Compound	Space group	Theory	Plasma frequency [eV]	RMS Fermi velocity [×10⁵ m/s]	ρλ [×10⁻¹⁶ Ω m²]	Minimum plasma frequency [eV]	Highest plasma frequency ω_p in any direction [eV]	ρλ along the most favorable axis [×10⁻¹⁶ Ω m²]
Mg2Fe3Ge	P63/mmc	r²SCAN	1.39	1.47	40.6	1.23	1.46	36.1
Zr3BP	Cmcm	r²SCAN	3.20	3.25	16.9	2.58	4.14	10.8